Task: estimate the DFT-PBE result for BaPbAlTaO$_{6}$ (F$\bar{4}$3m, No. 216) (remark: doubtful: it includes the strain energy of another functional's geometry).
Answer: energy relative to the composition-weighted average of Ba$_{2}$AlTaO$_{6}$ and Pb$_{2}$AlTaO$_{6}$ in their Fm$\bar{3}$m forms 0.356 meV/atom